First-principles data

formula  system  theory  remark  vertical ionization energy [eV]  adiabatic ionization energy (AIE) with the cation as a loose complex of fragments [eV]  vertical EA [eV]  adiabatic electron affinity [eV]  first VDE of the corresponding monoanion [eV]
gaseous TiF4(thf)  name: tetrafluoro(tetrahydrofuran)titanium  PBE0-D3(BJ)//ωB97X-D3(BJ)  not checked against measurements  10.96  9.51  0.29  1.11  2.12